First-principles data

hexagonal wurtzite Zn0.67Mg0.33O with 6.25% oxygen deficiency in the form of uncompensated vacancies, stress-free, one quasi-random Zn32Mg16O45 cell, lowest unconstrained path found for polarization reversal in 48 formula units / r²SCAN+rVV10 (remark: not checked against measurements) / ferroelectric switching energy barrier: 58.3 meV per formula unit